Computed values

Calculations on K2 N6 Re2 Th1 in C2/m with r2SCAN shifted to the HSE06 gap yield a refractive index at long wavelengths of 2.34, an electronic permittivity of 5.49, a refractive index at 589 nm of 2.50, a birefringence at long wavelengths of 0.385, a birefringence at 589 nm of 0.474 and an onset of direct absorption at 1 per μm of 2.84 eV.
Calculations on Cd1 Ga2 Se3 Te1 in P1 with r2SCAN+rVV10 shifted to the HSE06 gap yield a refractive index at long wavelengths of 2.67, an electronic permittivity of 7.12, a refractive index at 589 nm of 2.96, a birefringence at long wavelengths of 0.035, a birefringence at 589 nm of 0.092 and an onset of direct absorption at 1 per μm of 2.31 eV.
With r2SCAN+rVV10 shifted to the HSE06 gap, we obtain for Ac1 S1 Se1 in P2₁/c a refractive index at long wavelengths of 2.96, an electronic permittivity of 8.75, a refractive index at 589 nm of 4.50, a birefringence at long wavelengths of 0.755, a birefringence at 589 nm of 3.091 and an onset of direct absorption at 1 per μm of 2.10 eV.
Calculations on Cd3BeS4 in I-42m with r2SCAN shifted to the HSE06 gap yield a refractive index at long wavelengths of 2.30, an electronic permittivity of 5.28, a refractive index at 589 nm of 2.42, a birefringence at long wavelengths of 0.014, a birefringence at 589 nm of 0.020 and an onset of direct absorption at 1 per μm of 2.74 eV.
With r2SCAN shifted to the HSE06 gap with spin–orbit coupling, we obtain for BiAlO3 in C2/c a refractive index at long wavelengths of 2.40, an electronic permittivity of 5.76, a refractive index at 589 nm of 2.52, a birefringence at long wavelengths of 0.051, a birefringence at 589 nm of 0.069 and a Abbe number of 15.
With r2SCAN+rVV10 shifted to the HSE06 gap, we obtain for Ba1 Mg1 Sn1 Te3 in P2₁/m a refractive index at long wavelengths of 2.87, an electronic permittivity of 8.21, a refractive index at 589 nm of 3.40, a birefringence at long wavelengths of 0.219, a birefringence at 589 nm of 0.478 and an onset of direct absorption at 1 per μm of 2.31 eV.
Calculations on Mo1 N8 Na4 U3 in R-3m with r2SCAN shifted to the HSE06 gap yield a refractive index at long wavelengths of 2.89, an electronic permittivity of 8.38, a refractive index at 589 nm of 2.50, a birefringence at long wavelengths of 1.054, a birefringence at 589 nm of 0.569 and an onset of direct absorption at 1 per μm of 1.57 eV.
With r2SCAN+rVV10 shifted to the HSE06 gap, we obtain for ordered Cs₀.₅Li₀.₅PbBr₃ in R3 a refractive index at long wavelengths of 2.05, an electronic permittivity of 4.20, a refractive index at 589 nm of 2.16, a birefringence at long wavelengths of 0.018, a birefringence at 589 nm of 0.029 and a Abbe number of 12.
Calculations on C₇H₃Cl₂N in C2/m with r2SCAN+rVV10 shifted to the HSE06 gap yield a refractive index at long wavelengths of 1.85, an electronic permittivity of 3.42, a refractive index at 589 nm of 1.91, a birefringence at long wavelengths of 0.465, a birefringence at 589 nm of 0.525 and a Abbe number of 20.
Calculations on Ca1 S3 Sn1 in Pnma with r2SCAN shifted to the HSE06 gap yield a refractive index at long wavelengths of 2.68, an electronic permittivity of 7.17, a refractive index at 589 nm of 3.03, a birefringence at long wavelengths of 0.128, a birefringence at 589 nm of 0.368 and an onset of direct absorption at 1 per μm of 2.10 eV.
Calculations on RbBBr4 in Pmn21 with r2SCAN+rVV10 shifted to the HSE06 gap yield a refractive index at long wavelengths of 1.72, an electronic permittivity of 2.97, a refractive index at 589 nm of 1.75, a birefringence at long wavelengths of 0.020, a birefringence at 589 nm of 0.021 and a Abbe number of 40.
With r2SCAN+rVV10 shifted to the HSE06 gap, we obtain for C3H14AgClN6OS3 in P-1 a refractive index at long wavelengths of 1.82, an electronic permittivity of 3.33, a refractive index at 589 nm of 1.87, a birefringence at long wavelengths of 0.129, a birefringence at 589 nm of 0.139 and a Abbe number of 25.
With r2SCAN shifted to the HSE06 gap, we obtain for P4 Pt1 Si4 in P1 a refractive index at long wavelengths of 4.39, an electronic permittivity of 19.2, a refractive index at 589 nm of 3.82, a birefringence at long wavelengths of 0.884, a birefringence at 589 nm of 0.382 and an onset of direct absorption at 1 per μm of 0.74 eV.
Calculations on Br1 I3 Rb2 Sr1 in Immm with r2SCAN shifted to the HSE06 gap with spin–orbit coupling yield a refractive index at long wavelengths of 1.72, an electronic permittivity of 2.95, a refractive index at 589 nm of 1.76, a birefringence at long wavelengths of 0.028, a birefringence at 589 nm of 0.032 and a Abbe number of 25.
With r2SCAN shifted to the HSE06 gap with spin–orbit coupling, we obtain for N2 Si1 Yb1 in P2₁/c a refractive index at long wavelengths of 2.44, an electronic permittivity of 5.97, a refractive index at 589 nm of 2.74, a birefringence at long wavelengths of 0.060, a birefringence at 589 nm of 0.107 and an onset of direct absorption at 1 per μm of 2.44 eV.
Calculations on C₁₈H₁₄ClF₃O₂ in P2₁ with r2SCAN+rVV10 shifted to the HSE06 gap yield a refractive index at long wavelengths of 1.70, an electronic permittivity of 2.90, a refractive index at 589 nm of 1.74, a birefringence at long wavelengths of 0.241, a birefringence at 589 nm of 0.274 and a Abbe number of 27.
With r2SCAN+rVV10 shifted to the HSE06 gap, we obtain for Br5 In4 K1 in I4/m a refractive index at long wavelengths of 2.28, an electronic permittivity of 5.22, a refractive index at 589 nm of 2.59, a birefringence at long wavelengths of 0.061, a birefringence at 589 nm of 0.139 and an onset of direct absorption at 1 per μm of 2.21 eV.
With r2SCAN shifted to the HSE06 gap with spin–orbit coupling, we obtain for Cs2Sc2ZrTe6 in C2/m a refractive index at long wavelengths of 2.85, an electronic permittivity of 8.12, a refractive index at 589 nm of 3.23, a birefringence at long wavelengths of 0.475, a birefringence at 589 nm of 0.444 and an onset of direct absorption at 1 per μm of 1.25 eV.
Calculations on Al2 Ba3 Sb4 in Pnma with r2SCAN+rVV10 shifted to the HSE06 gap yield a refractive index at long wavelengths of 3.22, an electronic permittivity of 10.4, a refractive index at 589 nm of 4.05, a birefringence at long wavelengths of 0.119, a birefringence at 589 nm of 0.358 and an onset of direct absorption at 1 per μm of 1.33 eV.
With r2SCAN shifted to the HSE06 gap, we obtain for Ac1 At1 Bi2 O4 in P4/mmm a refractive index at long wavelengths of 2.57, an electronic permittivity of 6.62, a refractive index at 589 nm of 2.71, a birefringence at long wavelengths of 0.260, a birefringence at 589 nm of 0.192 and an onset of direct absorption at 1 per μm of 1.60 eV.
Calculations on C14H8Cd3N10S6 in P-1 with r2SCAN+rVV10 shifted to the HSE06 gap yield a refractive index at long wavelengths of 1.86, an electronic permittivity of 3.45, a refractive index at 589 nm of 1.91, a birefringence at long wavelengths of 0.452, a birefringence at 589 nm of 0.495 and a Abbe number of 23.
Calculations on CrCl3·6H2O in R-3c with r2SCAN+U+rVV10 shifted to the HSE06 gap yield a refractive index at long wavelengths of 1.60, an electronic permittivity of 2.57, a refractive index at 589 nm of 1.62, a birefringence at long wavelengths of 0.078, a birefringence at 589 nm of 0.082 and a Abbe number of 48.
Calculations on Al1 Ca2 In1 O5 in Cmc2₁ with r2SCAN shifted to the HSE06 gap yield a refractive index at long wavelengths of 1.85, an electronic permittivity of 3.44, a refractive index at 589 nm of 1.88, a birefringence at long wavelengths of 0.032, a birefringence at 589 nm of 0.033 and a Abbe number of 42.
Calculations on Br1 O1 Sc1 in Pmmn with r2SCAN+rVV10 shifted to the HSE06 gap yield a refractive index at long wavelengths of 1.94, an electronic permittivity of 3.76, a refractive index at 589 nm of 1.98, a birefringence at long wavelengths of 0.164, a birefringence at 589 nm of 0.186 and a Abbe number of 30.
Calculations on CuMgF5 in Immm with r2SCAN shifted to the HSE06 gap yield a refractive index at long wavelengths of 1.67, an electronic permittivity of 2.78, a refractive index at 589 nm of 1.74, a birefringence at long wavelengths of 0.219, a birefringence at 589 nm of 0.288 and a Abbe number of 12.
With r2SCAN shifted to the HSE06 gap, we obtain for N3 P1 Ti1 in P-1 a refractive index at long wavelengths of 2.82, an electronic permittivity of 7.96, a refractive index at 589 nm of 3.16, a birefringence at long wavelengths of 0.370, a birefringence at 589 nm of 0.608 and an onset of direct absorption at 1 per μm of 2.32 eV.
With r2SCAN shifted to the HSE06 gap, we obtain for Pa(SO4)2F in P-3m1 a refractive index at long wavelengths of 1.91, an electronic permittivity of 3.66, a refractive index at 589 nm of 1.98, a birefringence at long wavelengths of 0.095, a birefringence at 589 nm of 0.123 and a Abbe number of 15.
Calculations on As2 Te1 Zr1 in Pm with r2SCAN+rVV10 shifted to the HSE06 gap yield a refractive index at long wavelengths of 5.19, an electronic permittivity of 26.9, a refractive index at 589 nm of 3.17, a birefringence at long wavelengths of 3.114, a birefringence at 589 nm of 1.497 and an onset of direct absorption at 1 per μm of 0.74 eV.
With r2SCAN+U+rVV10 shifted to the HSE06 gap, we obtain for NbVCl6 in P-31m a refractive index at long wavelengths of 2.08, an electronic permittivity of 4.32, a refractive index at 589 nm of 2.23, a birefringence at long wavelengths of 0.363, a birefringence at 589 nm of 0.637 and an onset of direct absorption at 1 per μm of 2.36 eV.
Calculations on Br8 K2 Pb3 in C2/m with r2SCAN shifted to the HSE06 gap with spin–orbit coupling yield a refractive index at long wavelengths of 1.98, an electronic permittivity of 3.90, a refractive index at 589 nm of 2.07, a birefringence at long wavelengths of 0.018, a birefringence at 589 nm of 0.025 and a Abbe number of 13.
Calculations on Ba2 Cd1 Cl6 in P2₁/c with r2SCAN+rVV10 shifted to the HSE06 gap yield a refractive index at long wavelengths of 1.78, an electronic permittivity of 3.18, a refractive index at 589 nm of 1.81, a birefringence at long wavelengths of 0.024, a birefringence at 589 nm of 0.026 and a Abbe number of 42.
With r2SCAN+rVV10 shifted to the HSE06 gap, we obtain for C₆H₄CuN₂O₁₀ in C2/c a refractive index at long wavelengths of 1.87, an electronic permittivity of 3.49, a refractive index at 589 nm of 1.94, a birefringence at long wavelengths of 0.501, a birefringence at 589 nm of 0.573 and a Abbe number of 14.